DFT results

Compound  Symmetry  System  Functional  Formation energy [eV atom⁻¹]
CsMn2Sb2  Pmmn  -  r2SCAN  -0.42
RbPb2  Imma  -  r2SCAN  -0.25
L10 FePd  -  -  PBE  -0.06
FeCoBeSi  P4/nmm  -  PBE  -0.50
LuPdPb  F-43m  -  r2SCAN  -0.73
KVF3  C2221  -  r2SCAN+U  -3.03
KPbLuF6  Amm2  -  PBE  -3.17
Cs2NaCrI6  P-3m1  -  r2SCAN+rVV10  -1.27
YBe4AlO7  F-43m  -  PBE  -2.90
CsSbF6  R-3  -  HSE06  -2.68
Sr2FeSbO6  I4/m  -  r2SCAN+U  -2.46
PrNiSi2  Cmcm  -  PBE  -0.81
K2AlTaS5  P-1  -  r2SCAN+rVV10  -1.32
Ba2Fe3O7  R3m  -  r2SCAN+U  -2.12
Ac2CoMnO6  C2/m  -  r2SCAN+U  -2.85
CuC2S2  C2/m  -  r2SCAN+rVV10  0.04
LaCuSn2  P4/nmm  -  r2SCAN  -0.50
NaLiMnS2  P3m1  -  r2SCAN+rVV10  -1.32
KRe2ON3  Pm  no spin  r2SCAN+rVV10  -0.67
CuScS2  P3m1  -  vdW-DF3-opt2  -1.39
BeMn2Si2O7  P21  -  r2SCAN+U+rVV10  -2.71
NaCrSe2  R-3m  -  r2SCAN+rVV10  -1.10
Li2PdSb2  P21/c  -  r2SCAN+rVV10  -0.53
LiSc(SO4)2  P42/m  -  r2SCAN  -2.16